{"compound": "Lu₃FeO₆", "space_group": "Cmc2₁", "method": "r²SCAN", "ρ_calc [g/cm³]": 8.902, "mean nearest-neighbour distance [Å]": 2.030, "lattice parameter a [Å]": 8.685, "lattice constant b [Å]": 10.86, "length of lattice vector c [Å]": 5.354, "avg. NN distance at the Lu site (7 neighbors) [Å]": 2.303}